First-principles data

[HSE06 hybrid DFT] monoclinic Cs2GeSe3 (C2/m): lattice parameter a = 14.65 Å, b-axis lattice constant = 7.508 Å, unit cell dimension c = 10.65 Å